GGA-PBEsol run on Au2InBi2Sb [P-4m2] finished: calculated electronic band gap = 0.0 eV